Computed values

HCHO adsorbed on Si/Ti-terminated C54-TiSi2(131) (axes a < b < c)
functional: rev-vdW-DF2
d(C_ads–Si_surf), shortest: 1.96 Å
d(O_ads–Ti_surf), shortest: 1.84 Å
C–H bond length in the adsorbate: 1.10 Å
C–O bond length in the adsorbate: 1.41 Å

COH adsorbed on Mo/Si-terminated tetragonal MoSi2(110)
functional: rev-vdW-DF2
d(C_ads–Si_surf), shortest: 1.86 Å
d(C_ads–Mo_surf), shortest: 2.59 Å
C–O bond length in the adsorbate: 1.38 Å
O–H bond length in the adsorbate: 0.98 Å

CH3CHO adsorbed on the Ni/Si termination of NiSi(111)
functional: rev-vdW-DF2
d(C_ads–Si_surf), shortest: 1.96 Å
d(O_ads–Si_surf), shortest: 1.69 Å
r_max(C–H), adsorbate-internal bonds: 1.11 Å
intra-adsorbate C–C bond length: 1.52 Å
C–O bond length in the adsorbate: 1.43 Å

CH3NCH2 adsorbed on Si-terminated CoSi2(111)
functional: rev-vdW-DF2
d(C_ads–Si_surf), shortest: 1.97 Å
d(N_ads–Si_surf), shortest: 1.85 Å
d(N_ads–Co_surf), shortest: 2.04 Å
C–H bond length in the adsorbate: 1.10 Å
r_max(C–N), adsorbate-internal bonds: 1.49 Å

CH2CCHC(CH2)O on the Si-terminated PtSi(011) surface (axes b < a < c)
functional: rev-vdW-DF2
d(C_ads–Si_surf), shortest: 1.90 Å
d(O_ads–Si_surf), shortest: 1.72 Å
largest C-C bond length inside the adsorbate: 1.49 Å
C–O bond length in the adsorbate: 1.37 Å